First-principles data

According to LDA, FePtNi$_6$ in P4/mmm has a density of states within about 0.4 eV of the Fermi level of 1.323 states/eV per atom, a spin polarisation near the Fermi level of -45.40 % and a largest spin moment on one atom of 2.764 μB.